Simulation summary

At the r²SCAN+rVV10 level, AuSeO3Cl (space group P-1, no. 2) shows a ∂Eg/∂p of -44.2 meV/GPa, a computed change in band gap per unit volumetric strain of 0.95 eV, a computed derivative of the smallest direct gap with respect to ln V of 0.41 eV and an inverse volume compressibility of 21.6 GPa.